compound  symmetry  case  theory  remark  result
TiN(111) capped by a complete NH layer occupying the next N layer's sites  -  reaction N-H* + TiBr4 → N-TiBr3* + HBr (first ligand exchange), 0.93 nm² supercell  rev-vdW-DF2//r2SCAN+rVV10  not checked against measurements  adsorption energy before reaction (negative if bound) -0.95 eV; reaction energy (from the separated reactants to the separated products) -0.02 eV; reaction energy (from the separated reactants to the separated products, at the best site found) -0.77 eV; reaction energy (from the separated reactants to the adsorbed products, before desorption) -0.50 eV; desorption energy of the gaseous product 0.48 eV
Sn-decorated bcc Mo Σ11(113)[1-10] symmetric tilt GB  -  substitutional solute on the Mo site, 3.04 atoms nm⁻²  r2SCAN + Landauer transport  this method missed its lab check on pure metals' clean boundaries; may not be converged  specific resistance added to the clean boundary's 0.142 fΩ m²; specific resistance 1.00 fΩ m²; mean electron reflection probability 54.9 %; Landauer conductance per area 0.5494 ×10¹⁵ S/m²
α-cristobalite SiO2(101) slab bearing 4.9 single silanols (≡Si-OH) per square nanometer of surface  -  band of the rock of CH3 bonded to Si (the highest in wavenumber of 3 such; 3 modes per cell) at the reacting site before the step O-SiMe3* + ZrCl4 → O-ZrCl3* + SiMe3Cl (earlier: SiMe3(NMe2) binds at O-H and loses NMe2 as HNMe2), 1.6 nm² surface cell  PBEsol  not checked against measurements  infrared intensity (per cell, field normal to the surface) 40 km/mol
corundum (Al2O3)  -  Fe in an interstitial position (Fe_{i}), defect charge +3, spin moment 1 μB, n_def = 1×10²⁰ cm⁻³, scattering by free carriers excluded, direction-averaged  r2SCAN + T-matrix and Boltzmann transport  this method missed its lab check on dopants that give free carriers; the defect's scattering is probably a little low; leaves out scattering by the defect's spin or reorientation  reduction of the lattice thermal conductivity at 300 K 28 %; added thermal resistivity at 300 K 9.8 m K/kW
1.4×10²¹ cm⁻³ Cd-doped InAlP2 (P-4m2 host, In-site dopant fraction 12.5%)  -  atomically ordered alloy, neutral dopants on a regular lattice, r2SCAN cell of the dopant-free crystal, SOC off  LAK on r2SCAN geometries  not checked against measurements  band velocity relative to the undoped band's (corrected for the array's band folding, at the Fermi surface) 0.94; spectral weight kept by the unfolded band (at the Fermi surface) 73 %; share of the band on Cd (at the Fermi surface) 7.8 %; share of the band on the replaced atom before doping (at the Fermi surface) 2.2 %
bilayer of H-WSeTe (Te-W-Se from the bottom) on H-WSeTe (Se-W-Te from the bottom) in AbA CbC stacking  -  site order: bottom to top, uppercase = anion  HSE06 on r2SCAN+rVV10 geometries  not checked against measurements  calculated band gap 1.8 eV
near-interface oxygen vacancy in the a-Al2O3/ZnO(11-20) stack  -  within a-Al2O3, 3.1 Å beyond interface 1, first shell of 4 Al  HSE06  one site in one model  net spin moment (charge state +2) 0.00 μB; shortest distance across the vacancy, Al-Al (charge state +2) 2.85 Å
cluster of 6 Mn atoms on Ag(111)  -  prior to any reaction with the substrate  PBEsol  the same calculation in r2SCAN+rVV10 missed its lab check  energy of the heaped or upright form less the flat-lying form 0.04 eV
reaction Al(N(CH3)2)2(dmap)* → Al(N(CH3)2)2* + dmap* on Al-terminated NiAl(100)  -  dmap: 1-dimethylamino-2-propoxide  rev-vdW-DF2  -  Al-O distance in the transition state (breaking bond) 2.88 Å; magnitude of the transition state's imaginary frequency (rigid slab) 76 cm-1; net Bader charge on the adsorbate in the transition state -1.72 e; zero-point correction to the forward barrier -0.02 eV
C2H6 on hydroxyl-covered wurtzite ZnO(0001), bridging OH density 5.6 nm⁻²  -  molecularly adsorbed at 0.92 per nm²  HSE06-D3//r2SCAN+rVV10  not checked against measurements; the slab has an unscreened polarization field  adsorption energy (negative if bound) -0.33 eV
non-crystalline In-Ga oxide of metal composition In:Ga = 1:5  -  Ga atom (with a share of the trapped electrons; neighbours O at 1.89, 1.89 and 1.92 Å; nearest metal Ga at 2.45 Å; 2.78 Å from the defect) at interstitial H (charge -1; as a hydroxyl; nearest metals Ga at 2.3 Å, Ga at 2.8 Å, Ga at 2.8 Å, Ga at 2.8 Å and Ga at 3.2 Å)  HSE06 on r2SCAN geometries  such values missed their lab check; a learned potential made the glass; the structure isn't a minimum in HSE06; metals trap two of the electrons, and in HSE06 such forms are almost never as stable as charge +1  quadrupole coupling C_Q of ⁷¹Ga -25.5 MHz; field-gradient asymmetry η 0.27
reactant complex of the gas-phase reaction Al(CH3CH(CH3)O)(CH3)2 + Si(NH2)(OSiH3)3 → Al(CH3CH(CH3)O)(CH3)(NH2) + Si(CH3)(OSiH3)3  -  singlet; second reactant: a molecular model of an amino group on oxide; surface modeled: silicon oxynitride  ωB97X-D3(BJ)  -  entropy at 298 K and 1 bar relative to the separated reactants -259.5 J/(mol K); total Hirshfeld charge on the first reactant's atoms -0.20 e
InPd2  Pnma  -  r2SCAN + SOC  not checked against measurements  electron-phonon coupling constant λ 0.265; transport electron-phonon coupling constant λ_tr (along a) 0.284; transport electron-phonon coupling constant λ_tr (along b) 0.251; transport electron-phonon coupling constant λ_tr (along c) 0.270; logarithmic average phonon energy ω_log 10.9 meV
MoSi2  I4/mmm  B in an interstitial position (B_{i}), energetically preferred site, B with 4 Si and 4 Mo neighbors  r2SCAN  -  Bader charge of B -2.16 e; Bader volume of B 11.8 Å³
vapor-phase conversion of Ta(CH3)3Cl2 and NH2 into Ta(CH2)(CH3)2Cl2 and NH3 by an abstraction mechanism  -  -  PBE0-D3(BJ)//ωB97X-D3(BJ)  the same calculation in ωB97M-V missed its lab check on activation energies  activation enthalpy at 298 K (from separated reactants, doublet path) 10.8 kJ/mol
dissociation step *CH3C → *CH3 + *C on the (100) facet of Ir  -  -  rev-vdW-DF2  -  C-C distance in the transition state (breaking bond) 1.96 Å; magnitude of the transition state's imaginary frequency (rigid slab) 397 cm-1; net Bader charge on the adsorbate in the transition state -0.42 e; zero-point correction to the forward barrier -0.07 eV